{"formula": "Ni3Cu2Be4Zn2", "sg": "I4/mmm", "xc": "PET-OMat, on slabs that it relaxed and DFT didn't", "mean surface energy γ of the equilibrium morphology, with slab geometries optimised by an ML potential alone [J/m2]": 1.43, "percentage of total facet area on the dominant form of the equilibrium habit, from slabs relaxed by a machine-learned force field (MLFF) alone [%]": 42, "flatness of the Wulff polyhedron from surface slabs optimised solely by an ML potential": 1.64, "elongation of the equilibrium crystal shape from slabs relaxed only with a machine-learning interatomic potential": 1, "Wulff particle sphericity Ψ (slabs relaxed by MLFF only)": 0.88}
{"formula": "tetragonal CsTl2TaTe4", "sg": "I-42m, no. 121", "case": "face: (0 0 1)", "xc": "PET-OMat, on slabs that it relaxed and DFT didn't", "mean surface energy γ of the equilibrium morphology, with slab geometries optimised by an ML potential alone [J/m2]": 0.06, "percentage of total facet area on the dominant form of the equilibrium habit, from slabs relaxed by a machine-learned force field (MLFF) alone [%]": 55, "flatness of the Wulff polyhedron from surface slabs optimised solely by an ML potential": 1, "elongation of the equilibrium crystal shape from slabs relaxed only with a machine-learning interatomic potential": 1.11, "Wulff particle sphericity Ψ (slabs relaxed by MLFF only)": 0.89, "fraction of the equilibrium crystal shape covered by {001} facets, from slabs relaxed only with a machine-learned potential [%]": 18}
{"formula": "rhombohedral SrUN2", "sg": "R-3m, no. 166", "xc": "PET-OMat, on slabs that it relaxed and DFT didn't", "mean surface energy γ of the equilibrium morphology, with slab geometries optimised by an ML potential alone [J/m2]": 0.56, "percentage of total facet area on the dominant form of the equilibrium habit, from slabs relaxed by a machine-learned force field (MLFF) alone [%]": 61, "flatness of the Wulff polyhedron from surface slabs optimised solely by an ML potential": 1.43, "elongation of the equilibrium crystal shape from slabs relaxed only with a machine-learning interatomic potential": 1, "Wulff particle sphericity Ψ (slabs relaxed by MLFF only)": 0.86}
{"formula": "LiAlS2", "sg": "Pna21", "xc": "PET-OMat, on slabs that it relaxed and DFT didn't", "mean surface energy γ of the equilibrium morphology, with slab geometries optimised by an ML potential alone [J/m2]": 0.58, "percentage of total facet area on the dominant form of the equilibrium habit, from slabs relaxed by a machine-learned force field (MLFF) alone [%]": 36, "flatness of the Wulff polyhedron from surface slabs optimised solely by an ML potential": 1.14, "elongation of the equilibrium crystal shape from slabs relaxed only with a machine-learning interatomic potential": 1.08, "Wulff particle sphericity Ψ (slabs relaxed by MLFF only)": 0.92}
{"formula": "trigonal EuBe2As2", "sg": "P-3m1, no. 164", "case": "face: (0 0 1)", "xc": "PET-OMat, on slabs that it relaxed and DFT didn't", "mean surface energy γ of the equilibrium morphology, with slab geometries optimised by an ML potential alone [J/m2]": 0.39, "percentage of total facet area on the dominant form of the equilibrium habit, from slabs relaxed by a machine-learned force field (MLFF) alone [%]": 88, "flatness of the Wulff polyhedron from surface slabs optimised solely by an ML potential": 1, "elongation of the equilibrium crystal shape from slabs relaxed only with a machine-learning interatomic potential": 1.12, "Wulff particle sphericity Ψ (slabs relaxed by MLFF only)": 0.84, "fraction of the equilibrium crystal shape covered by {001} facets, from slabs relaxed only with a machine-learned potential [%]": 12}
{"formula": "AcUO4", "sg": "C2/m", "xc": "PET-OMat, on slabs that it relaxed and DFT didn't", "mean surface energy γ of the equilibrium morphology, with slab geometries optimised by an ML potential alone [J/m2]": 0.48, "percentage of total facet area on the dominant form of the equilibrium habit, from slabs relaxed by a machine-learned force field (MLFF) alone [%]": 70, "flatness of the Wulff polyhedron from surface slabs optimised solely by an ML potential": 1.07, "elongation of the equilibrium crystal shape from slabs relaxed only with a machine-learning interatomic potential": 1.82, "Wulff particle sphericity Ψ (slabs relaxed by MLFF only)": 0.77}
{"formula": "tetragonal BaCeN2", "sg": "P4/nmm, no. 129", "xc": "PET-OMat, on slabs that it relaxed and DFT didn't", "mean surface energy γ of the equilibrium morphology, with slab geometries optimised by an ML potential alone [J/m2]": 0.54, "percentage of total facet area on the dominant form of the equilibrium habit, from slabs relaxed by a machine-learned force field (MLFF) alone [%]": 61, "flatness of the Wulff polyhedron from surface slabs optimised solely by an ML potential": 1, "elongation of the equilibrium crystal shape from slabs relaxed only with a machine-learning interatomic potential": 1.08, "Wulff particle sphericity Ψ (slabs relaxed by MLFF only)": 0.92}
{"formula": "tetragonal lanthanum niobate", "xc": "PET-OMat, on slabs that it relaxed and DFT didn't", "mean surface energy γ of the equilibrium morphology, with slab geometries optimised by an ML potential alone [J/m2]": 0.76, "percentage of total facet area on the dominant form of the equilibrium habit, from slabs relaxed by a machine-learned force field (MLFF) alone [%]": 36, "flatness of the Wulff polyhedron from surface slabs optimised solely by an ML potential": 1.29, "elongation of the equilibrium crystal shape from slabs relaxed only with a machine-learning interatomic potential": 1, "Wulff particle sphericity Ψ (slabs relaxed by MLFF only)": 0.94}
{"formula": "monoclinic SbO(PO4)", "sg": "C2/c, no. 15", "xc": "PET-OMat, on slabs that it relaxed and DFT didn't", "mean surface energy γ of the equilibrium morphology, with slab geometries optimised by an ML potential alone [J/m2]": 0.82, "percentage of total facet area on the dominant form of the equilibrium habit, from slabs relaxed by a machine-learned force field (MLFF) alone [%]": 56, "flatness of the Wulff polyhedron from surface slabs optimised solely by an ML potential": 1.11, "elongation of the equilibrium crystal shape from slabs relaxed only with a machine-learning interatomic potential": 1.08, "Wulff particle sphericity Ψ (slabs relaxed by MLFF only)": 0.87}
{"formula": "rhombohedral TlInF6", "sg": "R-3, no. 148", "xc": "PET-OMat, on slabs that it relaxed and DFT didn't", "mean surface energy γ of the equilibrium morphology, with slab geometries optimised by an ML potential alone [J/m2]": 0.50, "percentage of total facet area on the dominant form of the equilibrium habit, from slabs relaxed by a machine-learned force field (MLFF) alone [%]": 27, "flatness of the Wulff polyhedron from surface slabs optimised solely by an ML potential": 1.11, "elongation of the equilibrium crystal shape from slabs relaxed only with a machine-learning interatomic potential": 1, "Wulff particle sphericity Ψ (slabs relaxed by MLFF only)": 0.94}
{"formula": "CsCl-type IrGa", "case": "face: (1 0 0)", "xc": "PET-OMat, on slabs that it relaxed and DFT didn't", "mean surface energy γ of the equilibrium morphology, with slab geometries optimised by an ML potential alone [J/m2]": 1.04, "percentage of total facet area on the dominant form of the equilibrium habit, from slabs relaxed by a machine-learned force field (MLFF) alone [%]": 96, "flatness of the Wulff polyhedron from surface slabs optimised solely by an ML potential": 1, "elongation of the equilibrium crystal shape from slabs relaxed only with a machine-learning interatomic potential": 1, "Wulff particle sphericity Ψ (slabs relaxed by MLFF only)": 0.91, "fraction of the equilibrium crystal shape covered by {100} facets, from slabs relaxed only with a machine-learned potential [%]": 4}
{"formula": "tetragonal NpOSe", "sg": "P4/nmm, no. 129", "case": "face: (0 0 1)", "xc": "PET-OMat, on slabs that it relaxed and DFT didn't", "mean surface energy γ of the equilibrium morphology, with slab geometries optimised by an ML potential alone [J/m2]": 0.38, "percentage of total facet area on the dominant form of the equilibrium habit, from slabs relaxed by a machine-learned force field (MLFF) alone [%]": 67, "flatness of the Wulff polyhedron from surface slabs optimised solely by an ML potential": 4.06, "elongation of the equilibrium crystal shape from slabs relaxed only with a machine-learning interatomic potential": 1, "Wulff particle sphericity Ψ (slabs relaxed by MLFF only)": 0.67, "fraction of the equilibrium crystal shape covered by {001} facets, from slabs relaxed only with a machine-learned potential [%]": 67}
{"formula": "SrNbB4", "sg": "P6/mmm", "xc": "PET-OMat, on slabs that it relaxed and DFT didn't", "mean surface energy γ of the equilibrium morphology, with slab geometries optimised by an ML potential alone [J/m2]": 1.00, "percentage of total facet area on the dominant form of the equilibrium habit, from slabs relaxed by a machine-learned force field (MLFF) alone [%]": 56, "flatness of the Wulff polyhedron from surface slabs optimised solely by an ML potential": 2.94, "elongation of the equilibrium crystal shape from slabs relaxed only with a machine-learning interatomic potential": 1, "Wulff particle sphericity Ψ (slabs relaxed by MLFF only)": 0.78}
{"formula": "rhombohedral ordered Ga0.5Al0.5F3", "sg": "R-3, no. 148", "xc": "PET-OMat, on slabs that it relaxed and DFT didn't", "mean surface energy γ of the equilibrium morphology, with slab geometries optimised by an ML potential alone [J/m2]": 0.76, "percentage of total facet area on the dominant form of the equilibrium habit, from slabs relaxed by a machine-learned force field (MLFF) alone [%]": 37, "flatness of the Wulff polyhedron from surface slabs optimised solely by an ML potential": 1.02, "elongation of the equilibrium crystal shape from slabs relaxed only with a machine-learning interatomic potential": 1, "Wulff particle sphericity Ψ (slabs relaxed by MLFF only)": 0.95}
{"formula": "scheelite-type calcium tungstate", "xc": "PET-OMat, on slabs that it relaxed and DFT didn't", "mean surface energy γ of the equilibrium morphology, with slab geometries optimised by an ML potential alone [J/m2]": 0.50, "percentage of total facet area on the dominant form of the equilibrium habit, from slabs relaxed by a machine-learned force field (MLFF) alone [%]": 31, "flatness of the Wulff polyhedron from surface slabs optimised solely by an ML potential": 1.29, "elongation of the equilibrium crystal shape from slabs relaxed only with a machine-learning interatomic potential": 1, "Wulff particle sphericity Ψ (slabs relaxed by MLFF only)": 0.94}
{"formula": "ZnAlF5", "sg": "C2/c", "xc": "PET-OMat, on slabs that it relaxed and DFT didn't", "mean surface energy γ of the equilibrium morphology, with slab geometries optimised by an ML potential alone [J/m2]": 0.53, "percentage of total facet area on the dominant form of the equilibrium habit, from slabs relaxed by a machine-learned force field (MLFF) alone [%]": 23, "flatness of the Wulff polyhedron from surface slabs optimised solely by an ML potential": 1.22, "elongation of the equilibrium crystal shape from slabs relaxed only with a machine-learning interatomic potential": 1.53, "Wulff particle sphericity Ψ (slabs relaxed by MLFF only)": 0.91}